Simulation summary

[HSE06 ΔSCF on r2SCAN+rVV10 geometries] F/Si(100)-(2×1) (1 ML, one F per dimer atom), N atom (in C2H6N; bonded to 2 C, and to Si of the surface) of reacted ZrCp(NMe2)3 (split into C9H17FN2Zr (with F from the slab, on F) and C2H6N (on Si)), surface coverage 0.85 nm⁻² (remark: its lab check passed, but had no case like this; other products may be lower): N 1s core-level binding energy (CLBE, from the surface's pre-adsorption vacuum level, aligned to one measured peak) = 404.06 eV
[RPBE ΔSCF on r2SCAN+rVV10 geometries] clean c-TaN(100) with a distorted structure, N atom (bonded to Ta of the surface) of adsorbed atomic N, surface coverage 0.65 nm⁻² (remark: its lab check passed, but had no case like this; the thin slab distorts; the surface is metastable, as it has a lower form; the slab is probably too thin, so it may be 0.4 eV off; a bond of the surface opens): BE(N 1s) relative to the Fermi edge with single-line experimental calibration = 394.87 eV, N 1s binding energy shift relative to the substrate peak = -3.58 eV
[HSE06 ΔSCF on r2SCAN+rVV10 geometries] amorphous HfO2 with 6.7 F per nm², N atom (bonded to 2 C and Si, and to Hf of the surface; one of 2 alike) of intact adsorbed SiMe2(NMe2)2, coverage 0.84 per nm² (remark: its lab check passed, but had no case like this; one small patch, and a learned potential made the glass; the surface is metastable, as it has a lower form): N 1s core-level binding energy (CLBE, from the surface's pre-adsorption vacuum level, aligned to one measured peak) = 405.33 eV
[r2SCAN ΔSCF on r2SCAN+rVV10 geometries] bare Ge(100) in the p(2×2) buckled-dimer reconstruction, N atom (bonded to 2 C and Hf, and to Ge of the surface; one of 2 alike) of intact adsorbed Hf(NMe2)4, surface coverage 0.78 nm⁻² (remark: its lab check passed, but had no case like this): N 1s core-level binding energy (CLBE, from the surface's pre-adsorption vacuum level, aligned to one measured peak) = 403.74 eV
[PBEsol ΔSCF on r2SCAN+rVV10 geometries] pristine am-Al2O3 surface, N atom (bonded to H and 2 C, and to Al of the surface) of intact adsorbed HNMe2, surface coverage 0.90 nm⁻² (remark: one small patch, and a learned potential made the glass): N 1s core-level binding energy (CLBE, from the surface's pre-adsorption vacuum level, aligned to one measured peak) = 406.86 eV
[HSE06 ΔSCF on r2SCAN+rVV10 geometries] low-cristobalite SiO2 (101) facet terminated by single silanols at 4.9/nm², N atom (in C3H11AlNO3; bonded to 3 C and Al) of the adsorbed product of the step O-AlH2(NMe3)* + O3 → O-AlH(NMe3)(OOOH)* (earlier: AlH3(NMe3) binds at O-H and loses H as H2), surface coverage 0.61 nm⁻² (remark: its lab check passed, but had no case like this; the product may have lower forms): N 1s core-level binding energy (CLBE, from the surface's pre-adsorption vacuum level, aligned to one measured peak) = 407.01 eV
[PBEsol ΔSCF on r2SCAN+rVV10 geometries] β-Si3N4 (0001) with surface densities of 6.0 nm⁻² for NH2 and 6.0 nm⁻² for NH, N atom (in a molecule with no bond to the surface; bonded to 2 C and Ta; one of 3 alike) of intact adsorbed Ta(NtBu)(NEt2)3, surface coverage 0.67 nm⁻² (remark: its lab check passed, but had no case like this): N 1s core-level binding energy (CLBE, from the surface's pre-adsorption vacuum level, aligned to one measured peak) = 402.18 eV, N 1s binding energy shift relative to the substrate peak = 1.63 eV
[RPBE ΔSCF on r2SCAN+rVV10 geometries] clean TiN(100), surface N atom (bonded to 5 Ti, and to B of the adsorbate; level with the adsorbate-free surface's top heavy atom) beside intact adsorbed BH3, surface coverage 0.86 nm⁻² (remark: its lab check passed, but had no case like this): BE(N 1s) relative to the Fermi edge with single-line experimental calibration = 397.46 eV, N 1s binding energy shift relative to the substrate peak = 0.24 eV